DFT results

formula & symmetry & case & functional & remark & ¹⁷⁷Hf principal hyperfine coupling constant (smallest in magnitude) [MHz] & intermediate-magnitude principal value of the ¹⁷⁷Hf hyperfine tensor [MHz] & ¹⁷⁷Hf HFC principal value A_ii (greatest in magnitude) [MHz] \\
\hline
monoclinic HfO2 & P21/c & S on O's site, charge -1, spin 1/2, on the O site with 3 Hf at a mean 2.08 Å, about C1 symmetry, nucleus: Hf with 7 O at 2.05 to 2.24 Å, 3.49 Å from the atom with the most spin & HSE06 & hardly checked against measurements for such a metal; the orbital term is left out, and may be large; the isotropic part lacks core polarization & 6.38 & 7.19 & 7.64 \\